Calculated properties

r²SCAN+rVV10 predicts that the (010) face of Sr₂FeTaO₆ (P2₁/c, monoclinic) (11.2 Å film) (remark: not the ground state) has a highest spin magnetic moment among all atomic sites of 4.001 μ_B. r²SCAN+rVV10 predicts that Zn₂MnPN₄ (Fmm2, orthorhombic) has a highest spin magnetic moment among all atomic sites of 3.451 μ_B. SCAN+rVV10 predicts that Ba₃TiFe₂O₉ (P-3m1, trigonal) has a highest spin magnetic moment among all atomic sites of 3.446 μ_B. HSE predicts that the (110) face of NbFe₂In (Fm-3m, cubic) (6.4 Å film) has a highest spin magnetic moment among all atomic sites of 3.115 μ_B.